DFT results

* Pb3STe2 (I4/mmm): PET-MAD-S 1.6 (machine-learned potential) elastic modulus C44 9.77 GPa
* CdHgSe2 (P-4m2), on the lattice of CdHgS2: Stillinger-Weber (force field) elastic modulus C44 30.72 GPa, ν_VRH 0.337, polycrystalline longitudinal elastic wave velocity vl 3.701 km/s, polycrystalline transverse sound velocity 1.835 km/s, θD from elastic constants 209.8 K